Compound, Theory, Remark, Result
"Zn0.375Mg0.625S0.6875Se0.3125/ZnSe0.8125Te0.1875 heterojunction, pseudomorphic on GaAs(110)", HSE06 with spin–orbit coupling, -, conduction band lineup (ZnSe0.8125Te0.1875 measured from Zn0.375Mg0.625S0.6875Se0.3125) -0.188 eV; valence band lineup (Zn0.375Mg0.625S0.6875Se0.3125 measured from ZnSe0.8125Te0.1875) -1.238 eV; calculated band gap of Zn0.375Mg0.625S0.6875Se0.3125 3.446 eV; calculated band gap of ZnSe0.8125Te0.1875 2.020 eV
"In0.875Al0.125As/In0.1875Al0.8125As0.5Sb0.5 heterojunction, pseudomorphic on InP(001)", HSE06 with spin–orbit coupling, -, conduction band lineup (In0.1875Al0.8125As0.5Sb0.5 measured from In0.875Al0.125As) 0.972 eV; valence band lineup (In0.875Al0.125As measured from In0.1875Al0.8125As0.5Sb0.5) -0.071 eV; calculated band gap of In0.875Al0.125As 0.600 eV; calculated band gap of In0.1875Al0.8125As0.5Sb0.5 1.501 eV
La0.5Y0.5LuO3/Sr0.5Pb0.5ZrO3 on Ba0.5Pb0.5ZrO3(001), a dielectric-dependent hybrid with spin–orbit coupling, this method failed a lab check: barrier for electrons, conduction band lineup (Sr0.5Pb0.5ZrO3 measured from La0.5Y0.5LuO3) -1.580 eV
"InP0.875Sb0.125/GaSb heterojunction, pseudomorphic on GaSb(110)", HSE06 with spin–orbit coupling, -, conduction band lineup (GaSb measured from InP0.875Sb0.125) 0.687 eV; valence band lineup (InP0.875Sb0.125 measured from GaSb) -0.683 eV; calculated band gap of InP0.875Sb0.125 0.589 eV; calculated band gap of GaSb 0.593 eV